bare Ru(0001), Al atom (in CH3Al; bonded to C, and to 3 Ru of the surface) of reacted AlMe3 (split into CH3Al (on Ru) and 2 × CH3 (on Ru)), coverage 0.99 per nm² by RPBE ΔSCF on r2SCAN+rVV10 geometries (remark: not checked against measurements; other products may be lower) → core-level Al 2p3/2 binding-energy shift (relative to Al bonded to 3 C in gaseous AlMe3, after adding the adsorbate-free surface's work function) -2.17 eV
gaseous AlMe3(PMe3), name: trimethyl(trimethylphosphine)aluminium by r2SCAN-D4//ωB97X-D3(BJ) (remark: not checked against measurements) → vertical ionization potential 8.21 eV, adiabatic ionisation potential (AIP) 7.46 eV